Relaxed structures from a DFT study of the aqueous cleavage of the Si-O bond of Si(NH2)2(OH)-OSiH3 (a cluster model of silicon oxynitride) by HO2⁻ (keeping its O-O bond); 3 further explicit waters

They can include metastable forms and fragments. Learned potentials proposed many of the starting structures.

The reactants' complex (15 H, 2 N, 7 O and 2 Si atoms, charge -1, singlet), relaxed in B3LYP-D4 in a continuum of water:
26
pbc="F F F"
N 1.047 1.18 0.639
Si 0.679 -0.525 0.552
N 2.095 -1.305 -0.081
O -0.584 -0.889 -0.348
O 0.4 -0.942 2.14
Si -0.802 -1.469 3.125
O -0.922 -0.13 -2.76
O -0.138 1.082 -2.863
O -1.061 2.436 -0.727
O -2.815 0.422 0.17
O 2.507 0.173 -2.511
H 1.805 1.511 0.042
H 1.183 1.564 1.574
H 2.96 -1.204 0.452
H 1.991 -2.283 -0.352
H -0.731 -0.457 -1.799
H -1.537 -2.605 2.515
H -1.766 -0.376 3.41
H -0.19 -1.916 4.4
H -0.512 1.661 -2.135
H -0.319 2.063 -0.171
H -1.827 1.878 -0.464
H -3.484 0.107 -0.455
H -1.998 -0.139 -0.012
H 1.606 0.536 -2.651
H 2.416 -0.373 -1.69

The products' complex (15 H, 2 N, 7 O and 2 Si atoms, charge -1, singlet), relaxed in B3LYP-D4 in a continuum of water:
26
pbc="F F F"
N 0 -0.92 2.51
Si 1.309 -0.542 1.491
N 2.75 -1.068 2.216
O 1.352 -1.113 -0.032
O -0.528 -0.486 -1.669
Si -0.712 -1.234 -3.088
O 1.09 1.152 1.437
O 1.956 1.776 0.453
O -1.527 2.204 1.039
O -2.5 -0.199 0.058
O 0.077 2.065 -1.406
H -0.027 -1.815 2.991
H -0.938 -0.58 2.309
H 3.58 -1.249 1.657
H 2.99 -0.8 3.167
H 0.605 -0.874 -0.684
H 0.23 -2.384 -3.253
H -2.091 -1.789 -3.263
H -0.474 -0.324 -4.25
H 1.314 1.909 -0.311
H -1.957 1.371 0.728
H -0.634 1.91 1.311
H -1.783 -0.342 -0.634
H -3.325 -0.123 -0.443
H -0.599 2.352 -0.76
H -0.159 1.101 -1.575

An intermediate (15 H, 2 N, 7 O and 2 Si atoms, charge -1, singlet), relaxed in B3LYP-D4 in a continuum of water:
26
pbc="F F F"
N -0.456 0.692 -1.351
Si -0.204 1.107 0.345
N 0.589 -0.028 1.425
O -0.492 2.682 0.919
O -1.815 0.574 0.797
Si -2.738 -0.758 0.732
O 1.447 1.738 -0.227
O 2.186 2.384 0.844
O 3.139 -0.274 -1.054
O 1.467 -2.316 0.07
O -0.23 -1.969 -2.11
H -1.413 0.829 -1.673
H 0.171 1.133 -2.023
H 1.517 0.244 1.745
H 0.043 -0.343 2.225
H -1.313 2.752 1.425
H -3.11 -1.113 -0.667
H -3.995 -0.523 1.491
H -2.057 -1.943 1.325
H 1.505 2.986 1.206
H 2.556 0.472 -0.77
H 2.673 -1.065 -0.707
H 0.868 -2.362 -0.709
H 1.103 -1.541 0.585
H -0.326 -1.013 -1.816
H -1.118 -2.346 -2.026

An intermediate (15 H, 2 N, 7 O and 2 Si atoms, charge -1, singlet), relaxed in B3LYP-D4 in a continuum of water:
26
pbc="F F F"
N -1.424 -0.476 1.376
Si -1.253 -0.344 -0.389
N -0.376 1.093 -0.949
O -1.813 -1.553 -1.439
O 0.316 -1.231 -0.275
Si 0.847 -2.607 -0.964
O 0.007 1.606 2.295
O -0.307 2.612 1.296
O 2.133 0.157 1.204
O -2.818 0.485 -0.548
O 3.233 1.773 -0.724
H -0.934 -1.257 1.811
H -2.379 -0.445 1.729
H -0.887 1.7 -1.588
H 0.566 0.944 -1.306
H -2.716 -1.388 -1.742
H 2.245 -2.832 -0.501
H 0.054 -3.804 -0.572
H 0.879 -2.546 -2.451
H -0.26 2.085 0.421
H -0.605 0.822 2.03
H 1.512 -0.397 0.665
H -2.879 1.308 -0.045
H 1.519 0.742 1.699
H 2.513 2.354 -1.009
H 2.826 1.201 -0.024

An intermediate (15 H, 2 N, 7 O and 2 Si atoms, charge -1, singlet), relaxed in B3LYP-D4 in a continuum of water:
26
pbc="F F F"
N -0.551 -0.374 1.263
Si 0.244 -0.2 -0.571
N 1.88 -0.523 0.223
O 0.941 -0.012 -2.166
O -0.164 -1.887 -0.858
Si 0.671 -3.274 -0.84
O 0.456 1.637 -0.188
O 1.777 1.996 0.336
O -1.05 2.964 1.549
O -1.381 0.31 -1.061
O -3.246 1.667 0.355
H -0.428 -1.313 1.648
H -1.557 -0.189 1.251
H 2.574 -0.911 -0.413
H 1.896 -1.082 1.076
H 1.216 0.901 -2.316
H 1.084 -3.681 0.535
H -0.192 -4.36 -1.381
H 1.908 -3.23 -1.671
H 2.129 1.03 0.445
H -0.939 3.902 1.337
H -0.484 2.476 0.881
H -1.397 0.485 -2.011
H -0.141 0.284 1.931
H -2.62 1.152 -0.218
H -2.628 2.233 0.865

An intermediate (15 H, 2 N, 7 O and 2 Si atoms, charge -1, singlet), relaxed in B3LYP-D4 in a continuum of water:
26
pbc="F F F"
N 0.715 1.49 -1.252
Si -0.772 0.578 -1.249
N 0.307 -0.997 -1.971
O -1.693 0.335 -2.643
O -1.735 1.938 -0.737
Si -2.369 2.319 0.714
O 1.658 -2.34 0.304
O 0.778 -1.696 1.282
O 1.908 0.756 1.292
O -1.146 -0.349 0.084
O 1.518 -2.644 3.614
H 1.492 1.223 -1.853
H 1.53 1.091 0.444
H 0.827 -0.777 -2.825
H -0.332 -1.759 -2.213
H -2.416 0.976 -2.704
H -3.495 1.428 1.105
H -1.362 2.294 1.809
H -2.908 3.704 0.63
H 0.972 -1.39 -1.288
H 1.519 -0.16 1.354
H 1.288 -3.235 0.234
H -0.426 -0.923 0.487
H 0.628 2.503 -1.228
H 1.246 -2.268 2.717
H 2.267 -2.099 3.894

An intermediate (15 H, 2 N, 7 O and 2 Si atoms, charge -1, singlet), relaxed in B3LYP-D4 in a continuum of water:
26
pbc="F F F"
N -1.318 0.197 0.834
Si -0.016 -0.306 -0.57
N 1.295 -0.828 -1.984
O 1.062 -0.899 0.645
O -0.791 -1.856 -0.754
Si -0.543 -3.304 -0.063
O 0.711 1.342 -0.503
O 1.746 1.562 0.524
O -0.832 3.491 -0.127
O -1.064 0.334 -1.816
O 0.211 2.272 2.438
H -2.177 0.585 0.437
H -0.925 0.904 1.473
H 0.828 -1.078 -2.859
H 1.87 -1.626 -1.704
H 1.6 -0.104 0.888
H 0.824 -3.842 -0.31
H -0.77 -3.292 1.41
H -1.512 -4.269 -0.651
H 1.935 -0.058 -2.194
H -0.271 2.684 -0.306
H -0.841 3.537 0.841
H -0.881 1.261 -2.014
H -1.589 -0.606 1.406
H 0.561 1.902 3.261
H 0.888 1.999 1.701
